Pd4Zr3Sb4 in I-42m was studied in PET-MAD-S 1.6 (machine-learned potential), where its energy of formation equals -0.79 eV/atom.

the Ga4GeSb2Te (1 0 0) surface in I-42m (d_slab = 6.0 Å) was studied in DFT-r2SCAN, where its electron affinity equals 4.60 eV.

Within DFT-HSE06, the (010) surface of CaScNi2Al4 in Amm2 (4.0 Å film) is found to have a density of states within about 0.2 eV of the Fermi level of 0.550 states/eV per atom.

Within r2SCAN-L, a Sn substitutional on P in GaBPSb in P3m1 (substitution level 1/9) (remark: doubtful) is found to have a substitution energy of 2.21 eV.

A neutral N monovacancy (next to 2 Ta and 2 Zr) in Ta2ZrN4 in Cmcm (42 atoms/cell) was studied in DFT-r2SCAN, where its mean outward shift of the defect site's first shell of neighbours equals -0.055 Å and its largest shift of a host atom equals 0.104 Å.

the TiCrSiN (11-20) surface in R3m (d_slab = 5.8 Å) was studied in DFT-HSE06, where its work function equals 3.35 eV.

the Co2Ir (0 0 1) surface in C2/m (d_slab = 17.5 Å) was studied in DFT-r2SCAN (remark: doubtful), where its work function equals 5.13 eV.

Zr substituting for Nb in Nb3Mo5 in Im-3m (1 in 12) was studied in DFT-PBEsol, where its substitution energy equals 0.31 eV.